Computed values

[DFT-r2SCAN] ZrRhCa2O6 (space group No. 14): electrons per atom (filled shells, Rh 4d) = 6.9, band centre from the valence band top (filled shells, Rh 4d) = -3.46 eV, electrons per atom (filled shells, Zr 4d) = 1.9, band centre from the valence band top (filled shells, Zr 4d) = -4.17 eV, electrons per atom (filled shells, O 2p) = 5.0, band centre from the valence band top (filled shells, O 2p) = -3.31 eV